First-principles data

Ba3Bi2O7 (space group I4/mmm)
functional: HSE06
computed energy gap: 0.00 eV

hexagonal AgCu₆In (space group P6̄m2)
functional: PET-OMat-S (machine-learned potential)
cell volume per atom: 13.8 Å³ per atom

tetragonal Sr₂NiO₂Br₂ (space group I4/mmm), ferromagnetically ordered
functional: r²SCAN+D3(BJ)
total magnetic moment per atom: 0.17 μB/atom

monoclinic BaPbAl₄O₈ (space group Pm)
functional: LDA
remark: doubtful: it includes the strain energy of another functional's geometry
ΔH_f: -3.13 eV per atom